compound & symmetry & theory & net moment [μB per atom] \\
\hline
TlPb2InSe4 & Cmmm & r2SCAN & 0.00 \\